Compound  Case  Theory  Remark  log₁₀ of the rate coefficient in cm³ molecule⁻¹ s⁻¹ at 100 °C in the high-pressure limit  log₁₀ of the rate coefficient in cm³ molecule⁻¹ s⁻¹ at 200 °C in the high-pressure limit  log₁₀ of the rate coefficient in cm³ molecule⁻¹ s⁻¹ at 300 °C in the high-pressure limit  log₁₀ of the rate coefficient in cm³ molecule⁻¹ s⁻¹ at 400 °C in the high-pressure limit
gas-phase oxidative addition of HF to the acetylacetonate complex Rh(C2H4)2(acac), yielding the fluorine-bearing product RhH(C2H4)2(acac)F  acac: acetylacetonate  transition-state theory with Eckart tunneling on PW6B95-D3(BJ)//ωB97X-D3(BJ)  the same calculation in ωB97M-V missed its lab check on rates; may be far slower at low pressure  -35.2  -30.5  -27.4  -25.1
gas-phase reaction Mo(MeCp)(CO)(NO) + Si(OH)(OSiH3)3 → MoH(OSi(OSiH3)3)(MeCp)(CO)(NO)  second reactant: a molecular model of a lone silanol; surface modeled: silica  transition-state theory with Eckart tunneling on PW6B95-D3(BJ)//ωB97X-D3(BJ)  not checked against measurements; overstated, as the saddle lies below the reactants  -13.1  -14.1  -14.7  -15.1